Computed values

tetragonal CuAl2 (copper dialuminide) in I4/mcm, tetragonal, Al-site Sb (SbAl) by r²SCAN (remark: not checked against measurements) -> solution energy of Sb relative to bulk Sb and bulk Al 0.96 eV
Ta4N5 in I4/m, Cr on Ta's site, rich limits set by the pure elements or spontaneous vacancies, ignoring other compounds by RPBE on r2SCAN geometries (remark: not checked against measurements) -> defect formation energy of dissolved Cr, Ta-rich chemical potentials, bulk Cr reference 1.58 eV, defect formation energy of dissolved Cr, N-rich chemical potentials, bulk Cr reference -0.18 eV
WN in Pm-3m, Os on N's site, rich limits set by the pure elements or spontaneous vacancies, ignoring other compounds by optB86b-vdW on r2SCAN geometries (remark: not checked against measurements) -> defect formation energy of dissolved Os, W-rich chemical potentials, bulk Os reference 2.40 eV, defect formation energy of dissolved Os, N-rich chemical potentials, bulk Os reference 3.48 eV
Si-rich a-SiN:H with 13 at.% H (Si52N56H16 model), one N2 molecule, at one cell's lowest site, centred 2.09 Å from the nearest atom of the undisturbed glass, closest contact N to H 2.23 Å by r2SCAN+rVV10 (remark: not checked against measurements; the glass is a bond-switching model; for the intact gas, which may also react with the glass) -> E_sol (vs. free gas, < 0 if bound) 0.27 eV, zero-point energy (ZPE) contribution to the energy of solution 0.05 eV
Nb4N3 in I4/mmm, interstitial Os by optB86b-vdW on r2SCAN geometries (remark: not checked against measurements) -> solution energy of Os relative to bulk Os 6.10 eV
Mo_i in a-SiCN:H ([H] = 21 at.%), charge 0, mean over cells' lowest sites by HSE06 on r2SCAN geometries (remark: not checked against measurements; the glass is a bond-switching model; the guest binds to a flaw of the glass in some cells; the glass settled further in some cells) -> dissolution energy with respect to a free Mo atom -4.91 eV